Computed values

[the study of a defect in DD-RSH-CAM (with r2SCAN's lattice and size correction)] Zn4GeSiO8 (No. 216), interstitial hydrogen (H_i): interstitial hydrogen's donor level below the conduction-band bottom, by DD-RSH-CAM = 0.61 eV, defect's acceptor level by DD-RSH-CAM, above the valence-band top = 4.96 eV, defect's deepest level by DD-RSH-CAM, from the nearer band edge = 0.61 eV, formation energy of interstitial H⁺ at the valence-band top, from H2 gas, by DD-RSH-CAM = -2.71 eV
[a hydrogen-like model (on r2SCAN+rVV10's band mass)] CdAs2O6 (P63/mcm), interstitial H (remark: a hydrogen-like estimate): interstitial hydrogen's donor level below the conduction-band bottom, by DD-RSH-CAM = 0.04 eV, defect's deepest level by DD-RSH-CAM, from the nearer band edge = 0.04 eV
[the study of a defect in DD-RSH-CAM (with r2SCAN's lattice and size correction)] Na2ZnO2 (No. 14), interstitial hydrogen (H_i): interstitial hydrogen's donor level below the conduction-band bottom, by DD-RSH-CAM = 0.47 eV, defect's acceptor level by DD-RSH-CAM, above the valence-band top = 4.63 eV, defect's deepest level by DD-RSH-CAM, from the nearer band edge = 0.47 eV, formation energy of interstitial H⁺ at the valence-band top, from H2 gas, by DD-RSH-CAM = -3.11 eV
[the study of a defect in DD-RSH-CAM (with r2SCAN's lattice and size correction)] Na4LiInO4 (Pmmn), interstitial H: interstitial hydrogen's donor level below the conduction-band bottom, by DD-RSH-CAM = 0.66 eV, defect's acceptor level by DD-RSH-CAM, above the valence-band top = 5.37 eV, defect's deepest level by DD-RSH-CAM, from the nearer band edge = 0.66 eV, formation energy of interstitial H⁺ at the valence-band top, from H2 gas, by DD-RSH-CAM = -3.68 eV
[a hydrogen-like model (on r2SCAN+rVV10's band mass)] GaAlGe5O13 (P-1), interstitial H (remark: a hydrogen-like estimate): interstitial hydrogen's donor level below the conduction-band bottom, by DD-RSH-CAM = 0.03 eV, defect's deepest level by DD-RSH-CAM, from the nearer band edge = 0.03 eV
[the study of a defect in DD-RSH-CAM (with r2SCAN's lattice and size correction)] Zn2GeO4 (P4122), interstitial H: interstitial hydrogen's donor level below the conduction-band bottom, by DD-RSH-CAM = 0.28 eV, defect's acceptor level by DD-RSH-CAM, above the valence-band top = 5.07 eV, defect's deepest level by DD-RSH-CAM, from the nearer band edge = 0.28 eV, formation energy of interstitial H⁺ at the valence-band top, from H2 gas, by DD-RSH-CAM = -2.60 eV
[the study of a defect in DD-RSH-CAM (with r2SCAN+rVV10's lattice and size correction)] LiMg2InO4 (I4/mmm), interstitial H: interstitial hydrogen's donor level below the conduction-band bottom, by DD-RSH-CAM = 0.44 eV, defect's acceptor level by DD-RSH-CAM, above the valence-band top = 5.43 eV, defect's deepest level by DD-RSH-CAM, from the nearer band edge = 0.44 eV, formation energy of interstitial H⁺ at the valence-band top, from H2 gas, by DD-RSH-CAM = -2.32 eV
[the study of a defect in DD-RSH-CAM (with r2SCAN's lattice and size correction)] Li2CdSiO4 (I-42m), interstitial H: interstitial hydrogen's donor level below the conduction-band bottom, by DD-RSH-CAM = 1.02 eV, defect's acceptor level by DD-RSH-CAM, above the valence-band top = 5.35 eV, defect's deepest level by DD-RSH-CAM, from the nearer band edge = 1.02 eV, formation energy of interstitial H⁺ at the valence-band top, from H2 gas, by DD-RSH-CAM = -2.88 eV
[the study of a defect in DD-RSH-CAM (with r2SCAN+rVV10's lattice and size correction)] AlOsNCl6 (No. 7), interstitial hydrogen (H_i): interstitial hydrogen's donor level below the conduction-band bottom, by DD-RSH-CAM = 4.19 eV, defect's acceptor level by DD-RSH-CAM, above the valence-band top = 3.86 eV, defect's deepest level by DD-RSH-CAM, from the nearer band edge = 1.98 eV, formation energy of interstitial H⁺ at the valence-band top, from H2 gas, by DD-RSH-CAM = -1.28 eV
[the study of a defect in DD-RSH-CAM (with r2SCAN's lattice and size correction)] LiMgCdGaO4 (Pc), interstitial H: interstitial hydrogen's donor level below the conduction-band bottom, by DD-RSH-CAM = 0.19 eV, defect's acceptor level by DD-RSH-CAM, above the valence-band top = 5.38 eV, defect's deepest level by DD-RSH-CAM, from the nearer band edge = 0.19 eV, formation energy of interstitial H⁺ at the valence-band top, from H2 gas, by DD-RSH-CAM = -3.35 eV
[the study of a defect in DD-RSH-CAM (with r2SCAN's lattice and size correction)] Li4HgGe2O7 (No. 9), interstitial hydrogen (H_i): interstitial hydrogen's donor level below the conduction-band bottom, by DD-RSH-CAM = 0.78 eV, defect's acceptor level by DD-RSH-CAM, above the valence-band top = 4.93 eV, defect's deepest level by DD-RSH-CAM, from the nearer band edge = 0.78 eV, formation energy of interstitial H⁺ at the valence-band top, from H2 gas, by DD-RSH-CAM = -3.60 eV
[the study of a defect in DD-RSH-CAM (with r2SCAN's lattice and size correction)] Na2CdSiO4 (No. 7), interstitial hydrogen (H_i): interstitial hydrogen's donor level below the conduction-band bottom, by DD-RSH-CAM = 1.34 eV, defect's acceptor level by DD-RSH-CAM, above the valence-band top = 5.29 eV, defect's deepest level by DD-RSH-CAM, from the nearer band edge = 1.34 eV, formation energy of interstitial H⁺ at the valence-band top, from H2 gas, by DD-RSH-CAM = -3.28 eV
[the study of a defect in DD-RSH-CAM (with r2SCAN+rVV10's lattice and size correction)] MgCd2As6O18 (No. 166), interstitial hydrogen (H_i): interstitial hydrogen's donor level below the conduction-band bottom, by DD-RSH-CAM = 0.51 eV, defect's deepest level by DD-RSH-CAM, from the nearer band edge = 0.51 eV, formation energy of interstitial H⁺ at the valence-band top, from H2 gas, by DD-RSH-CAM = -3.98 eV
[the study of a defect in DD-RSH-CAM (with r2SCAN+rVV10's lattice and size correction)] MgInO(PO4) (No. 58), interstitial hydrogen (H_i): interstitial hydrogen's donor level below the conduction-band bottom, by DD-RSH-CAM = 1.43 eV, defect's acceptor level by DD-RSH-CAM, above the valence-band top = 5.58 eV, defect's deepest level by DD-RSH-CAM, from the nearer band edge = 1.43 eV, formation energy of interstitial H⁺ at the valence-band top, from H2 gas, by DD-RSH-CAM = -4.39 eV
[the study of a defect in DD-RSH-CAM (on r2SCAN+rVV10's structures)] BiIn2O3F3 (Pnma), interstitial H: interstitial hydrogen's donor level below the conduction-band bottom, by DD-RSH-CAM = 1.06 eV, defect's acceptor level by DD-RSH-CAM, above the valence-band top = 4.63 eV, defect's deepest level by DD-RSH-CAM, from the nearer band edge = 1.06 eV
[the study of a defect in DD-RSH-CAM (on r2SCAN+rVV10's structures)] LiTiO2F (No. 12), interstitial hydrogen (H_i): interstitial hydrogen's donor level below the conduction-band bottom, by DD-RSH-CAM = 2.20 eV, defect's acceptor level by DD-RSH-CAM, above the valence-band top = 6.83 eV, defect's deepest level by DD-RSH-CAM, from the nearer band edge = 2.20 eV
[the study of a defect in DD-RSH-CAM (with r2SCAN+rVV10's lattice and size correction)] Sn3O4F4 (No. 15), interstitial hydrogen (H_i): interstitial hydrogen's donor level below the conduction-band bottom, by DD-RSH-CAM = 0.19 eV, defect's deepest level by DD-RSH-CAM, from the nearer band edge = 0.19 eV, formation energy of interstitial H⁺ at the valence-band top, from H2 gas, by DD-RSH-CAM = -5.00 eV
[the study of a defect in DD-RSH-CAM (with r2SCAN's lattice and size correction)] Li9MoN5 (No. 82), interstitial hydrogen (H_i): interstitial hydrogen's donor level below the conduction-band bottom, by DD-RSH-CAM = 1.01 eV, defect's acceptor level by DD-RSH-CAM, above the valence-band top = 3.36 eV, defect's deepest level by DD-RSH-CAM, from the nearer band edge = 1.01 eV, formation energy of interstitial H⁺ at the valence-band top, from H2 gas, by DD-RSH-CAM = -2.37 eV
[the study of a defect in DD-RSH-CAM (with r2SCAN+rVV10's lattice and size correction)] AlAsO4 (P2/c), interstitial H: interstitial hydrogen's donor level below the conduction-band bottom, by DD-RSH-CAM = 1.29 eV, defect's acceptor level by DD-RSH-CAM, above the valence-band top = 5.29 eV, defect's deepest level by DD-RSH-CAM, from the nearer band edge = 1.29 eV, formation energy of interstitial H⁺ at the valence-band top, from H2 gas, by DD-RSH-CAM = -3.31 eV
[the study of a defect in DD-RSH-CAM (with r2SCAN's lattice and size correction)] Ca3WO6 (No. 14), interstitial hydrogen (H_i): interstitial hydrogen's donor level below the conduction-band bottom, by DD-RSH-CAM = 1.38 eV, defect's acceptor level by DD-RSH-CAM, above the valence-band top = 5.80 eV, defect's deepest level by DD-RSH-CAM, from the nearer band edge = 1.38 eV, formation energy of interstitial H⁺ at the valence-band top, from H2 gas, by DD-RSH-CAM = -3.38 eV
[the study of a defect in DD-RSH-CAM (with r2SCAN+rVV10's lattice and size correction)] As2O5 (P212121), interstitial H: interstitial hydrogen's donor level below the conduction-band bottom, by DD-RSH-CAM = 0.66 eV, defect's acceptor level by DD-RSH-CAM, above the valence-band top = 5.52 eV, defect's deepest level by DD-RSH-CAM, from the nearer band edge = 0.66 eV, formation energy of interstitial H⁺ at the valence-band top, from H2 gas, by DD-RSH-CAM = -3.81 eV
[the study of a defect in DD-RSH-CAM (on r2SCAN+rVV10's structures)] KCdCl3 (No. 62), interstitial hydrogen (H_i): interstitial hydrogen's donor level below the conduction-band bottom, by DD-RSH-CAM = 2.19 eV, defect's acceptor level by DD-RSH-CAM, above the valence-band top = 4.78 eV, defect's deepest level by DD-RSH-CAM, from the nearer band edge = 2.19 eV
[the study of a defect in DD-RSH-CAM (with r2SCAN+rVV10's lattice and size correction)] BiIn2O2F5 (Cmc21), interstitial H: interstitial hydrogen's donor level below the conduction-band bottom, by DD-RSH-CAM = 0.58 eV, defect's acceptor level by DD-RSH-CAM, above the valence-band top = 4.58 eV, defect's deepest level by DD-RSH-CAM, from the nearer band edge = 0.58 eV, formation energy of interstitial H⁺ at the valence-band top, from H2 gas, by DD-RSH-CAM = -3.31 eV
[the study of a defect in DD-RSH-CAM (with r2SCAN's lattice and size correction)] LiCdBeGaO4 (No. 7), interstitial hydrogen (H_i): interstitial hydrogen's donor level below the conduction-band bottom, by DD-RSH-CAM = 0.39 eV, defect's acceptor level by DD-RSH-CAM, above the valence-band top = 5.21 eV, defect's deepest level by DD-RSH-CAM, from the nearer band edge = 0.39 eV, formation energy of interstitial H⁺ at the valence-band top, from H2 gas, by DD-RSH-CAM = -3.04 eV
[the study of a defect in DD-RSH-CAM (on r2SCAN+rVV10's structures)] K3TlSnO2F4 (No. 41), interstitial hydrogen (H_i): interstitial hydrogen's donor level below the conduction-band bottom, by DD-RSH-CAM = 1.06 eV, defect's acceptor level by DD-RSH-CAM, above the valence-band top = 4.73 eV, defect's deepest level by DD-RSH-CAM, from the nearer band edge = 1.06 eV